First-principles data

r2SCAN molecular dynamics run on (100) face of Si₀.₅Ge₀.₅, 2×1 reconstructed and covered with one hydrogen per dimer atom, after gaining 1.6 HCl units per square nanometer, recoil ejection of SiH2 from the surface, kick along the outward normal to the group SiH2 as a whole, which has 1 Si-Si and 1 Si-Ge bonds to the surface and whose Si lies 1.87 Å below the highest atom, 1.22 nm² cell at 0 K (remark: not checked against measurements) finished: estimated residual outward kinetic energy of SiH₂ after escape, for a recoil energy of 5.673 eV = 0.09 eV, estimated residual outward kinetic energy of SiH₂ after escape, for a recoil energy of 7.178 eV = 1.87 eV